Simulation summary

AlGa2In3P6(100) slab (C2, No. 5), 6.0 Å slab by HSE06@PBE => electron affinity χ 4.60 eV
monoclinic GaAlO3 (C2/m, No. 12) by PET-MAD-S 1.6+D3(BJ) (machine-learned potential) => volume per atom 9.3 Å³ per atom